Computed values

## In1 Ni1 Zn2 in Cmcm
r²SCAN results
wavelength at the reflectance minimum: 520 nm
R at the reflectance dip: 59 %

## Al4 Ir3 La2 Mg1 in P-4m2
r²SCAN results
wavelength at the reflectance minimum: 560 nm
R at the reflectance dip: 48 %

## La2Au6Ge3 in P-62m
r²SCAN results
wavelength at the reflectance minimum: 480 nm
R at the reflectance dip: 44 %

## Au1 Ge2 Sr1 Zn1 in I-4m2
r²SCAN results
wavelength at the reflectance minimum: 700 nm
R at the reflectance dip: 43 %

## WAlB MAB phase
r²SCAN results
wavelength at the reflectance minimum: 640 nm
R at the reflectance dip: 38 %

## Ge1 In1 Te1 in R-3m
r2SCAN+rVV10 results
wavelength at the reflectance minimum: 390 nm
R at the reflectance dip: 38 %

## In1 N2 S1 Y4 in P-6m2
r²SCAN results
wavelength at the reflectance minimum: 570 nm
R at the reflectance dip: 37 %

## As1 S1 Y1 in P4/nmm
r²SCAN results
wavelength at the reflectance minimum: 480 nm
R at the reflectance dip: 25 %